DFT results

A neutral O interstitial in Ga5AlAs5Sb in Pm (24-atom cell) was studied in r²SCAN, where its largest shift of a host atom equals 0.528 Å.
A neutral O interstitial in Ta3S2 in I4/mmm (25-atom cell) was studied in r2SCAN+D3(BJ), where its largest shift of a host atom equals 0.394 Å.
A neutral Au interstitial in SrAu2AgZn2 in P-3m1 (36-atom cell) was studied in r²SCAN, where its largest shift of a host atom equals 0.935 Å.
Within r²SCAN, a neutral In interstitial in La9In3O2 in P-3m1 (28-atom cell) is found to have a largest shift of a host atom of 0.896 Å.
Within r²SCAN, a neutral S vacancy (VS) in CrAg3S4 in I-42m, #121 (32-atom cell) is found to have a largest shift of a host atom of 0.982 Å.
Within r²SCAN, a neutral interstitial H atom (H_{i}) in Mg3HfNi4 in P4/mmm, #123 (32-atom cell) is found to have a largest shift of a host atom of 0.118 Å.
Within r²SCAN, neutral interstitial Br (Br_{i}) in Cs2AuBr7 in I4/mmm, #139 (30-atom cell) is found to have a largest shift of a host atom of 0.728 Å.
Within r²SCAN, neutral interstitial N (N_{i}) in Ta2CN in P-6m2, #187 (32-atom cell) is found to have a largest shift of a host atom of 1.942 Å.
Within r²SCAN, a neutral C interstitial in HfTa2C2 in Immm (35-atom cell) is found to have a largest shift of a host atom of 0.121 Å.
Within r²SCAN, a neutral O interstitial in AgAlO2 in I-42d (32-atom cell) is found to have a largest shift of a host atom of 0.412 Å.
A neutral interstitial C atom (C_{i}) in FeIrB in Fdd2, #43 (24-atom cell) was studied in r²SCAN, where its largest shift of a host atom equals 0.388 Å.
Within r²SCAN, a neutral O interstitial in Fe6PdNi5 in Cmmm (36-atom cell) is found to have a largest shift of a host atom of 0.255 Å.
Within r²SCAN, a neutral O interstitial in CdZn3S3Se in P3m1 (32-atom cell) is found to have a largest shift of a host atom of 0.553 Å.
Within r²SCAN, a neutral interstitial H atom (H_{i}) in MgCu2O4 in I4_1/amd, #141 (28-atom cell) is found to have a largest shift of a host atom of 0.232 Å.
Neutral interstitial Mg (Mg_{i}) in Mg5Y3 in Cmmm, #65 (32-atom cell) was studied in r²SCAN (remark: doubtful: the result may have an error that comes from the set-up or the analysis), where its largest shift of a host atom equals 2.777 Å.
A neutral interstitial Cu atom (Cu_{i}) in Li2InAlSe4 in I-42m, #121 (40-atom cell) was studied in r²SCAN, where its largest shift of a host atom equals 0.159 Å.